α-cristobalite SiO2(101) with 4.9 single silanols per nm², gain peak (mostly the O-H stretch of OH bonded to Ru and Si) in the infrared difference spectrum (after less before, reacting groups only, field normal to the surface, 20 cm-1 line width) of the step O-Ru(C5H5)* + HCOOH → O-Ru(O2CH)* + CpH (earlier: RuCp2 binds at O-H and loses Cp as CpH), 1.6 nm² cell | r²SCAN+rVV10 (remark: such values missed their lab check in r2SCAN+rVV10; the product may have lower forms) | harmonic wavenumber: 3770 cm-1